Simulation summary

When an O atom (neighbours Zn at 1.94 Å (which has 4 O), Ga at 1.96 Å (5 O), Zn at 2.03 Å (6 O), Zn at 2.07 Å (5 O)) in amorphous indium gallium zinc oxide with an atomic ratio of In:Ga:Zn = 2:1:2 (no defects, quench #3, broadening = 1 eV, energy calibrated to expt. ZnO peak) is calculated with LAK with a full core hole on r²SCAN geometries (remark: not checked against measurements; a learned potential made the glass), the cross section at the 1st of 2 maxima in the O K-edge NEXAFS spectrum is 1.26 Mb and the O K-edge XAS intensity at the top of peak 2 of 2 (as a cross section) is 0.81 Mb. We ran r²SCAN with a full core hole on an O atom (neighbours Ga at 1.87 Å (which has 4 O), Zn at 1.88 Å (4 O), Ga at 2.07 Å (5 O), Zn at 2.20 Å (4 O)) in low-density non-crystalline InGaZnO4 (mass density 5.53 g/cm³) (no defects, quench #2, broadening = 1 eV, energy calibrated to expt. ZnO peak) (remark: not checked against measurements; a learned potential made the glass) and found that its cross section at the 1st of 2 maxima in the O K-edge NEXAFS spectrum is 1.29 Mb and its O K-edge XAS intensity at the top of peak 2 of 2 (as a cross section) is 0.54 Mb. We ran LAK with a full core hole on r²SCAN geometries on an O atom (neighbours Ga at 1.81 Å (which has 4 O), In at 2.11 Å (6 O), In at 2.16 Å (6 O)) in indium gallium oxide (amorphous, 1 In per 1 Ga) (defect-free quenched model 2 in its rearranged, lower-energy state, convolved with a 1 eV broadening function, energy axis calibrated on the observed ZnO peak) (remark: not checked against measurements; a learned potential made the glass) and found that its cross section at the 1st of 2 maxima in the O K-edge NEXAFS spectrum is 1.02 Mb and its O K-edge XAS intensity at the top of peak 2 of 2 (as a cross section) is 0.78 Mb. When an O atom (neighbours Zn at 1.88 Å (which has 4 O), Zn at 1.95 Å (4 O), In at 2.12 Å (5 O)) in amorphous indium gallium zinc oxide with an atomic ratio of In:Ga:Zn = 1:3:2 (no defects, quench #2, broadening = 1 eV, energy calibrated to expt. ZnO peak) is calculated with LAK with a full core hole on r²SCAN geometries (remark: not checked against measurements; a learned potential made the glass), the cross section at the 1st of 5 maxima in the O K-edge NEXAFS spectrum is 0.81 Mb, the O K-edge XAS intensity at the top of peak 2 of 5 (as a cross section) is 0.60 Mb, the O K-edge absorption cross section at the 3rd of 5 peaks is 0.72 Mb, the absolute height of the 4th of 5 oxygen K-edge XAS peaks is 0.69 Mb and the absolute height of the 5th of 5 oxygen K-edge XAS peaks is 0.46 Mb. When an O atom (neighbours Ga at 1.82 Å (which has 4 O), Ga at 1.87 Å (5 O), Ga at 1.94 Å (5 O); 3.14 Å from the defect) at an O vacancy (charge +2; the missing O was bonded to 3 Ga; nearest metals Ga at 1.8 Å, Ga at 2.2 Å, Ga at 2.4 Å, Ga at 2.4 Å and Ga at 3.2 Å) in am-Ga2O3 (broadening width 1 eV, energies corrected to reproduce the experimental peak in ZnO) is calculated with LAK with a full core hole on r²SCAN geometries (remark: not checked against measurements; a learned potential made the glass; includes a lasting rearrangement of the glass), the cross section at the 1st of 2 maxima in the O K-edge NEXAFS spectrum is 1.07 Mb and the O K-edge XAS intensity at the top of peak 2 of 2 (as a cross section) is 0.54 Mb. When an O atom (neighbours Ga at 1.85 Å (which has 5 O), Zn at 1.91 Å (4 O), In at 2.13 Å (7 O)) in amorphous indium gallium zinc oxide with an atomic ratio of In:Ga:Zn = 1:2:1 (no defects, quench #2, broadening = 1 eV, energy calibrated to expt. ZnO peak) is calculated with r²SCAN with half a core hole (remark: not checked against measurements; a learned potential made the glass), the cross section at the 1st of 4 maxima in the O K-edge NEXAFS spectrum is 1.16 Mb, the O K-edge XAS intensity at the top of peak 2 of 4 (as a cross section) is 0.89 Mb, the O K-edge absorption cross section at the 3rd of 4 peaks is 0.75 Mb and the absolute height of the 4th of 4 oxygen K-edge XAS peaks is 0.55 Mb. We ran r²SCAN with half a core hole on the mean spectrum of 8 random O atoms in amorphous indium gallium zinc oxide with an atomic ratio of In:Ga:Zn = 3:1:1 (no defects, quench #3, broadening = 1 eV, energy calibrated to expt. ZnO peak) (remark: not checked against measurements; a learned potential made the glass) and found that its cross section at the 1st of 2 maxima in the O K-edge NEXAFS spectrum is 0.93 Mb and its O K-edge XAS intensity at the top of peak 2 of 2 (as a cross section) is 0.96 Mb. When an O atom (of a hydroxyl; neighbours Zn at 1.97 Å (which has 4 O), In at 2.14 Å (5 O); H at 0.970 Å; 0.97 Å from the defect) at interstitial H (charge +1; as a hydroxyl; nearest metals Zn at 2.5 Å, Zn at 2.5 Å, In at 2.7 Å, Ga at 2.9 Å and Zn at 3.0 Å) in amorphous indium gallium zinc oxide with an atomic ratio of In:Ga:Zn = 1:3:6 (broadening width 1 eV, energies corrected to reproduce the experimental peak in ZnO) is calculated with r²SCAN with a full core hole (remark: not checked against measurements; a learned potential made the glass; the structure isn't a minimum in HSE06), the cross section at the 1st of 2 maxima in the O K-edge NEXAFS spectrum is 1.21 Mb and the O K-edge XAS intensity at the top of peak 2 of 2 (as a cross section) is 0.84 Mb.